First-principles data

crystal  symmetry  functional  formation energy from the elements [eV/atom]
Ga2InNAs2  P3m1  DFT (r2SCAN)  -0.07